SiC [P63mc], substitutional As on the Si site at the Si-core 90° Shockley partial in the basal plane, 4H polytype, Burgers vector 1/3⟨1-100⟩, line along ⟨11-20⟩, glide plane (0001), core structure: glide set, with the double-period reconstruction, one defect per 12.3 Å of line / r²SCAN / shortest interatomic distance to As at the core in charge state +1: 1.91 Å / Löwdin Q(As), core site, charge state +1: 0.82 e / distance from the dislocation core center to the most stable site, q = +1: 2.5 Å / excess Voronoi volume, in the undecorated dislocation core, of the lowest-energy site for defect charge +1: 12.3 %